DFT results

Compound	Symmetry	Case	Method	Surface energy [J/m2]
CaHgF4	P4/mmm	(201) surface	r2SCAN+rVV10	0.66
Tl6HgTcP8O16F16	C2/m	(20-1) surface	r2SCAN+rVV10	0.29
Ag₃O₆TaZn₂(110) surface	C2/m	-	r²SCAN	0.85
NiGe2O6	P42/mnm	(210) surface, no spin	r²SCAN	1.32